{"formula": "hexagonal ZrZnSi", "sg": "P-6m2", "xc": "HSE06 hybrid DFT", "density of states within about 0.2 eV of the Fermi level [states/eV per atom]": 0.122}
{"formula": "tetragonal HfRu2Sb", "sg": "P4/mmm", "xc": "DFT (PBEsol)", "lowest optical phonon at the zone centre (negative if imaginary) [cm⁻¹]": 101.9, "resistivity from phonons at 300 K (in the basal plane) [μΩ cm]": 75.06, "resistivity from phonons at 300 K (along c) [μΩ cm]": 23.93, "electron-phonon coupling constant λ": 0.411, "electrons' mean free path at 300 K [nm]": 4.985}
{"formula": "TaNiCo", "sg": "P63/mmc", "xc": "HSE06 hybrid DFT", "bulk modulus [GPa]": 248}
{"formula": "Zr4CN", "sg": "I-4m2", "xc": "HSE06 hybrid DFT", "remark": "doubtful: it includes the strain energy of another functional's geometry", "energy of formation [eV per atom]": -1.03}
{"formula": "trigonal MgCd2F6", "sg": "P-31m", "case": "keeping the MgZn2F6 lattice", "xc": "r2SCAN meta-GGA", "static permittivity": 8.5}
{"formula": "trigonal HfNbSe2Te2", "sg": "P-3m1", "xc": "rVV10", "volume [Å³ per atom]": 26.8}
{"formula": "orthorhombic GeSi5", "sg": "Cmc21", "xc": "PET-OMAD-S (machine-learned potential)", "energy of formation [eV per atom]": 0.09}
{"formula": "Al5N2AsSb2", "sg": "R3m", "xc": "HSE06 hybrid DFT", "remark": "doubtful: it relaxed to a cell whose proportions differ from the given one's by over 8%", "density of states within about 0.2 eV of the Fermi level [states/eV per atom]": 0.154}